Formula  Symmetry  Case  Method  Remark  Result
monoclinic HfO2  P21/c  F on O's site next to Nb on Hf's site, charge 0, spin 1, on the O site with 3 Hf at a mean 2.08 Å, about C1 symmetry  PBEsol on HSE06 geometries  -  net spin on all the F atoms 0.06 electrons; net spin on all the Hf atoms 0.15 electrons; net spin on all the Nb atoms 1.36 electrons; net spin on all the O atoms 0.42 electrons
gas-phase dissociation Cr(CO)5(CNMe)⁺ → Cr(CO)5⁺ + CNMe  -  CNMe: methyl isocyanide  ωB97M-V//ωB97X-D3(BJ)  not checked against measurements; far from the other functionals; the double hybrid and the other functionals disagree; a ground state's spin is unsure  dissociation energy at 0 K 2.34 eV
third intermediate in the aqueous cleavage of the Si-N bond of Si(NH2)2(OH)-NHSiH3 (a cluster model of silicon nitride) by acid hydrolysis with H3O⁺  -  1 further explicit water, etchant at 1 mol/L, associative path; at this point: adduct  B3LYP-D4/C-PCM  -  Si-N distance (bond to the leaving group) 1.992 Å
the reaction MoO2(acac)2* → MoO2(CH3C(O)CC(CH3)O)(acac)* + H* on Mo(110) precovered with 14.3 Zn per nm²  -  1.75 nm² cell, acac: acetylacetonate  RPBE//rev-vdW-DF2  -  energy of the transition state relative to the gas-phase reactant 2.43 eV
reaction of H2O2 with SiF2(OH)(NHSiH3) in water to give SiH3(NH2) and SiF2(OH)(OOH)  -  1 M undissociated species in pure water, implicit solvent only  ωB97M-V/SMD//B3LYP-D4  checked against only a few measurements  Gibbs energy of reaction at 25 °C 2.9 kJ/mol; electronic energy of reaction 5.7 kJ/mol
gaseous Zn(NMe2)  -  name: (dimethylamido)zinc  binary-encounter-Bethe (BEB) theory on Hartree-Fock orbitals with an ωB97M-V threshold  not checked against measurements  total electron-impact ionization cross section at 8 eV 0.0492 Å²
isolated W adatom on Cu(111) at an A step (square microfacet)  -  -  transition-state theory on r2SCAN+rVV10  this method missed its lab check on barriers; the adatom is metastable, as it's lower once it enters or rearranges the surface; the prefactor is assumed, and may be tenfold off; only a scale, as the barrier is under 3 kT  rate per path of descending the step by exchange (25 °C) 1.4e+11 s⁻¹; rate per path of descending the step by exchange (100 °C) 2.2e+11 s⁻¹; rate per path of descending the step by exchange (250 °C) 3.5e+11 s⁻¹; rate per path of descending the step by exchange (400 °C) 4.6e+11 s⁻¹
diamond cubic Si  Fd-3m  Ni on Si's site, charge -1, 1 unpaired electron, no free-carrier scattering, 1e20 defects/cm³  r2SCAN + T-matrix and Boltzmann transport  this method missed its lab check on dopants that give free carriers; leaves out scattering by the defect's spin or reorientation; rough, as its electronic state depends on the k-points; sensitive to a small gap between the defect's levels  mean phonon-defect scattering rate from the force-constant change alone (1 THz) 2.9 ns⁻¹; mean phonon-defect scattering rate from the force-constant change alone (1.5 THz) 29 ns⁻¹; mean phonon-defect scattering rate from the force-constant change alone (2 THz) 330 ns⁻¹; mean phonon-defect scattering rate from the force-constant change alone (3 THz) 230 ns⁻¹; mean phonon-defect scattering rate from the force-constant change alone (4 THz) 130 ns⁻¹; mean phonon-defect scattering rate from the force-constant change alone (6 THz) 110 ns⁻¹
cleavage of the Mo–O bond by aqueous F⁻ in the MoO2(OH)-OMoO2OH cluster model of MoO3  -  no additional explicit waters, 1 M etchant, path with the incoming group binding the metal first  r2SCAN-D4/SMD//B3LYP-D4  this method missed its lab check; the vibrations don't confirm a saddle; the metal has fewer neighbors than in many solids, so may react far more easily than its film; the metal may hold too few waters; with so few waters the barrier may be far off; ωB97M-V's barriers on metals are below measured ones; forms with a further bridge, which can be much lower, were left out  Gibbs energy barrier at 25 °C (largest rise from the reactants or any minimum reached first) 19.5 kJ/mol; log10 of the Eyring rate per bond in s⁻¹ (25 °C, 1 mol/L of etchant) 9.4
hydroxylated α-cristobalite SiO2(101) (single silanols, 4.9 OH/nm²)  -  band of the Si-O stretch of OH bonded to Si (mixed with the motion of the slab's own bonds; one mode per cell) at the reacting site after the step O-HfCl3* + H2 → O-HfHCl2* + HCl (earlier: HfCl4 binds at O-H and loses Cl as HCl), 1.6 nm² surface cell  HSE06-D3(BJ)  the product may have lower forms  mean length of the stretching bonds 1.629 Å
a-In–Ga–Zn–O with cation ratio In:Ga:Zn = 4:2:3  -  O atom (neighbours Ga at 1.91 Å (which has 4 O), Zn at 2.03 Å (4 O), In at 2.11 Å (4 O), In at 2.22 Å (5 O); 2.43 Å from the defect) at an O vacancy (charge +2; the missing O was bonded to 2 In, 1 Ga and 1 Zn; nearest metals In at 2.0 Å, Zn at 2.3 Å, Ga at 2.3 Å, In at 2.7 Å and In at 3.4 Å), broadening width 1 eV, energies corrected to reproduce the experimental peak in ZnO  LAK with a full core hole on r2SCAN geometries  such values missed their lab check; a learned potential made the glass; the structure isn't a minimum in HSE06  onset of the O K-edge absorption (where the cross-section reaches 0.25 Mb) 532.13 eV; centroid of the O K-edge absorption (over 528 to 548 eV) 538.52 eV; peak energy of the O K-edge absorption (1st of 2 peaks) 535.2 eV; peak energy of the O K-edge absorption (2nd of 2 peaks) 542.6 eV
splitting of chemisorbed MoOCl3 into adsorbed MoOCl2 and a chlorine adatom on Si-terminated Mo5Si3(110)  -  -  optB88-vdW//rev-vdW-DF2  the same calculation in rev-vdW-DF2 missed its lab check; the barrier may be too low, as DFT didn't follow the whole path  energy of the transition state relative to the gas-phase reactant -3.17 eV
fluorinated monoclinic ZrO2(-111) surface at a F coverage of 18.0 nm⁻²  -  reaction Zr(OH)4* → Zr vacancy + Zr(OH)4(g) at a top Zr atom (originally bonded to 6 F; already out on the surface, 6.4 Å from its lattice site), 1.33 nm² cell of a rebuilt version of the surface  r2SCAN+rVV10  not checked against measurements; a state may be metastable; the surface has many rebuilt forms, and lower ones may exist; the surface is metastable, as it has a lower form  desorption energy of the etch product 3.95 eV
decomposition of IrCl(CO)3* to IrCl(CO)2* + CO* on CH3CH(CH2)CH3-covered Al/Ir-terminated IrAl(110) at 2.0 CH3CH(CH2)CH3/nm²  -  supercell area of 1.02 nm²  rev-vdW-DF2  this method missed its lab check on clean surfaces' barriers; the clean surface's value is doubtful; further bonds break past the saddle  energy of the transition state less that on the clean surface, both relative to the gas -0.21 eV
MoSi2  I4/mmm  Rh migration by the vacancy mechanism, starting from Rh on Si's site and a vacancy of Si, whose lowest pair has Rh moved to Mo's site, rich limits set by the pure elements or spontaneous vacancies, ignoring other compounds  optB86b-vdW on r2SCAN geometries  the same calculation in r2SCAN missed its lab check; may not be converged with the cell's size; an upper bound; diffusion in real samples may be far faster  activation energy of diffusion with equilibrium vacancies (Mo-rich) 1.91 eV; activation energy of diffusion with equilibrium vacancies (Si-rich) 2.60 eV
ZrSi2  Cmcm  freestanding 1.1-nm-thick (001)-oriented thin film, 6 atomic layers thick, [1-10] transport direction, T = 300 K  RPBE on rescaled r2SCAN geometries  not checked against measurements  ballistic conductance per width (Fermi level shifted by -0.2 eV) 5.12 G₀/nm; ballistic conductance per width (Fermi level shifted by -0.1 eV) 4.57 G₀/nm; ballistic conductance per width (Fermi level shifted by +0.1 eV) 4.04 G₀/nm; ballistic conductance per width (Fermi level shifted by +0.2 eV) 3.38 G₀/nm
a-In-Zn-O (cation ratio In:Zn = 2:1)  -  mean spectrum of 64 random O atoms, defect-free model, absolute energies fixed by the experimental peak of ZnO, 1 eV broadening applied  r2SCAN with a full core hole  such values missed their lab check; a learned potential made the glass  onset of the O K-edge absorption (where the cross-section reaches 0.25 Mb) 531.52 eV; centroid of the O K-edge absorption (over 528 to 548 eV) 538.32 eV; peak energy of the O K-edge absorption (1st of 2 peaks) 533.4 eV; peak energy of the O K-edge absorption (2nd of 2 peaks) 537.0 eV
Si diffusion along the Σ9 (114)[1-10] symmetric tilt grain boundary in bcc W  -  -  DFT-r2SCAN  this method missed its lab check; may depend on the cell's width  activation energy including any defect formation (along [22-1]) 4.99 eV; activation energy in the easiest direction minus the bulk's -3.15 eV; activation energy in the easiest direction minus the bulk's, plus the segregation energy -4.86 eV
a-Ga-Zn-O (cation ratio Ga:Zn = 1:1)  -  O atom (neighbours Ga at 1.83 Å (which has 4 O), Ga at 1.93 Å (4 O), Ga at 1.97 Å (4 O); 2.11 Å from the defect) at an O vacancy (charge +2; the missing O was bonded to 2 Ga and 1 Zn; nearest metals Ga at 1.8 Å, Zn at 2.5 Å, Ga at 2.6 Å, Ga at 2.7 Å and Ga at 3.4 Å)  DFT-r2SCAN  not checked against measurements; a learned potential made the glass; includes a lasting rearrangement of the glass; without the cell's charged background, about 0.2 eV higher per unit of positive charge; with the core hole its sign may differ  initial-state O 1s binding-energy shift (relative to its element's mean in the defect-free film) 1.13 eV; initial-state O 1s binding-energy shift (relative to the same atom without the defect) 0.82 eV
gaseous SrH  -  name: strontium monohydride  binary-encounter-Bethe (BEB) theory on G0W0 levels//ωB97X-D3(BJ)  this method missed its lab check  peak total electron-impact ionization cross section 7.75 Å²
a-Ga-Zn-O (cation ratio Ga:Zn = 5:1)  -  Ga atom (neighbours O at 1.79, 1.83, 1.89 and 1.89 Å; nearest metal Ga at 3.00 Å; 4.53 Å from the defect) at an O vacancy with one H 2.2 Å away (charge 0; as H on metal; the missing O was bonded to 2 Ga and 1 Zn; the metals nearest to the vacant site are Ga at 1.8 Å, Ga at 2.0 Å, Zn at 2.4 Å, Ga at 3.1 Å and Ga at 3.1 Å)  HSE06 on r2SCAN geometries  a learned potential made the glass; this form is never the stable one in HSE06  net s spin on the atom (in its PAW sphere) 0.003 electrons; net p spin on the atom (in its PAW sphere) 0.004 electrons; net d spin on the atom (in its PAW sphere) 0.001 electrons
the gas-phase ion-pair formation e⁻ + Se(NH2)(NHtBu) → Se(NH2)⁻ + NHtBu⁺ (rearranged) + e⁻  -  -  CCSD(T)//ωB97X-D3(BJ)  not checked against measurements  thermochemical threshold energy at 0 K 5.87 eV
Ru-site W at the commensurate RuAl(110)/TiN(111) heterointerface, N-terminated on the TiN side  -  Γ = 1/1.64 atoms/nm², 13:21 interface supercell, twisted by 11.3°, TiN lattice strained 1.7% and -1.2%  DFT-r2SCAN  not checked against measurements; an idealized interface, with no sites tried inside the TiN; the host has moments that may be an artifact  free-surface segregation energy from a substitutional site in bulk RuAl (negative if bound) (solute on the RuAl fracture surface) -1.00 eV
a-Y2Si2O7  -  reaction Si-O + NH3 → Si-NH2 + H-O of one molecule with one Si-O bond, attack at Si 4-fold coordinated by O, leaving O linked to 1 Si and 2 Y at 92° and 122° to the reacting bond, one 1.65 Å bond chosen for low product energy  r2SCAN+rVV10  not checked against measurements; a learned potential made the glass; other bonds change too; the search is unsure in glasses with a metal  energy of the molecule beside the bond before it reacts (relative to the free gas and the empty glass) 1.23 eV